{"compound": "(321)-oriented cubic AlInNb6 surface", "space_group": "Pm-3", "method": "r2SCAN meta-GGA", "surface energy [J/m²]": 2.12}
{"compound": "orthorhombic zirconium monoboride (ZrB)", "space_group": "Pnma", "system": "slab: large", "method": "r2SCAN meta-GGA", "adsorption energy of H by r2SCAN [eV]": -1.33}